Computed values

r²SCAN predicts that a Cu–S defect pair (CuGa–SAs) in ZB gallium(III) arsenide (charge -1, atom: As with 1 Cu at 2.37 Å and 3 Ga at 2.42 to 2.43 Å, 2.4 Å from the defect) has a ground-state Bader charge of As of -0.59 e and an As Bader charge variation ΔQ with respect to the perfect lattice of 0.08 e.

r²SCAN predicts that an O–vacancy defect pair (OAs–VAl) in B3 aluminum arsenide (charge -2, atom: As with 3 Al at 2.40 to 2.41 Å, 2.2 Å from the defect) has a ground-state Bader charge of As of -1.81 e and an As Bader charge variation ΔQ with respect to the perfect lattice of 0.18 e.